DFT results

Fe2Co3Al (P-3m1) by r2SCAN meta-GGA -> largest atomic moment 3.00 μB, magnetisation 1.70 T, size of the spin polarisation at Fermi level 100 %, lead of parallel spins over the best other order 142 meV per magnetic atom
BaCrP2O7 (P-1) by r2SCAN+U -> largest atomic moment 3.13 μB, magnetisation 0.00 T, lead of parallel spins over the best other order -1 meV per magnetic atom